Calculations on the Li-Si pair (Li$_\text{Ga}$–Si$_\text{Ga}$) in monoclinic Ga$_2$O$_3$ (charge 0, at a 4-fold site of Ga, C1 symmetry, local vibrational mode: the 2nd highest of 3, mainly a stretch of O-Si) with HSE06 at r2SCAN's lattice (remark: its lab check passed, but had no case like this) yield a mode frequency (harmonic) of 870 1/cm. Calculations on Ge diffusion via vacancies in VN (P$\bar{6}$m2) (on N's site, paired with a vacancy of N) with optB86b-vdW on r2SCAN geometries (remark: not checked against measurements; a structure wasn't relaxed in its final electronic state; activation energies built on it missed their lab check) yield an E$_m$ in the (001) plane of 3.57 eV, an upper-bound activation energy for migration in three dimensions of 4.61 eV and an energy of the highest solute–vacancy exchange transition state above the lowest-energy solute–vacancy pair of 2.30 eV.